DFT results

Formula  Symmetry  System  Method  Remark  Quadrupole coupling eQVzz/h of ⁶⁹Ga [MHz]  Net spin on the atom (in its Voronoi cell) [electrons]
α-GaN  -  Fe(Ga)-H(i) associate, charge 0, spin 2, about Cs symmetry, nucleus: Ga with 4 N at 1.92 to 1.96 Å, 3.25 Å from the atom with the most spin, mean of 2 alike  PBEsol on HSE06 geometries  -  -4.58  0.014
ZnGaInO4  P2/m, monoclinic  N(O)-Vac(O) associate, Ga and Zn ordered in rows, charge 0, spin 1/2, on the O site with 2 Ga and 2 Zn at a mean 1.99 Å and the O site with 2 Ga and 2 Zn at a mean 2.03 Å, about C1 symmetry, nucleus: Ga with 4 O at 1.90 to 2.07 Å, with the most spin  r²SCAN on HSE06 geometries  this charge is never the stable one  26.1  0.295
β-Ga2O3  -  point defect Mn(Ga), charge +1, spin 3/2, on the Ga site with 6 O at a mean 2.00 Å, about Cs symmetry, nucleus: Ga with 4 O at 1.82 to 1.87 Å, 3.35 Å from the atom with the most spin, mean of 2 alike  DD-PBE0 on HSE06 geometries  -  17.3  0.003
rutile SnO2  P42/mnm  Ga on Sn's site, charge +1, spin 1, about C2v symmetry, nucleus: Ga with 6 O at 1.90 to 2.21 Å, part of the defect, 2.21 Å from the atom with the most spin  DD-PBE0 on HSE06 geometries  -  26.4  -0.012